formula; system; theory; remark; shortest B-Ir distance from the solute [Å]; shortest B-Al distance from the solute [Å]; shortest B-Ta distance from the solute [Å]; V_Voronoi of the B solute [Å^3]
B in an interstitial site at the commensurate IrAl(110)/TaN(0001) interface, TaN in the WC-type structure with Ta termination; most stable site, one solute atom per 1.14 nm², matched at 9:16 surface cells, rotated by 5.9°, TaN strained by -0.4% and -4.2%; r²SCAN; an idealized interface, with no sites tried inside the TaN; 2.05; 2.17; 2.22; 9.9